DFT results

Li2TiSiO5 (P4/nmm), -0.75% biaxial strain in the (001) plane by DFT (r2SCAN) → hole eff. mass (directional harmonic avg.) 1.531 m_0, total energy per atom referenced to zero strain 0.972 meV atom⁻¹, mean biaxial stress (tension positive) -1.799 GPa
WPbO5 (Pm, no. 6), on the lattice of HfWO5 by mBJ (remark: doubtful) → hole eff. mass (directional harmonic avg.) 2.391 m_0
quartz-type GeO2 by DFT (PBEsol) (remark: doubtful) → hole eff. mass (directional harmonic avg.) 4.244 m_0
GaIn2P3 (I-4m2, no. 119), -1% biaxial strain in the (110) plane by TASK → hole eff. mass (directional harmonic avg.) 0.237 m_0
CuAlMo2O8 (P2) by DFT (r2SCAN) → hole eff. mass (directional harmonic avg.) 1.580 m_0
Lu2TaNbO8 (Immm) by DFT (PBEsol) → hole eff. mass (directional harmonic avg.) 2.334 m_0
ScNaF4 (P-6, no. 174) by DFT-LDA (remark: doubtful) → hole eff. mass (directional harmonic avg.) 5.627 m_0
In4Se3S (P3m1, no. 156) by PBE+D3(BJ) → hole eff. mass (directional harmonic avg.) 0.153 m_0, arithmetic mean of the Voigt and Reuss shear moduli 14.42 GPa, Hill-averaged Young's modulus 36.82 GPa, second-order elastic constant C11 64.39 GPa, second-order elastic constant C12 21.55 GPa
pseudobrookite Ti2MgO5 by DFT (r2SCAN) → hole eff. mass (directional harmonic avg.) 1.076 m_0
Ta2O5 (Cmmm, no. 65) by DFT (PBEsol) → hole eff. mass (directional harmonic avg.) 2.165 m_0
Al3ScZn2O8 (R-3m, no. 166) by DFT (PBE) → hole eff. mass (directional harmonic avg.) 1.345 m_0
Zr3Si5C8 (P3m1, no. 156), -1% uniaxial strain along [0001] by DFT (PBE) → hole eff. mass (directional harmonic avg.) 0.373 m_0, total energy per atom referenced to zero strain 1.370 meV atom⁻¹, tension-positive uniaxial stress -3.387 GPa
Zr2SrBaO6 (Pmm2, no. 25), -2% uniaxial strain along [100] by DFT (PBEsol) (remark: doubtful) → hole eff. mass (directional harmonic avg.) 1.423 m_0
SnZrBa2O6 (P4/mmm, no. 123) by DFT (PBE) (remark: doubtful) → hole eff. mass (directional harmonic avg.) 1.152 m_0
Hf2SnBaO6 (Pmm2, no. 25) by DFT-LDA (remark: doubtful) → hole eff. mass (directional harmonic avg.) 2.323 m_0
ZnCdSSe (Pmm2, no. 25) by GLLB-SC → hole eff. mass (directional harmonic avg.) 0.341 m_0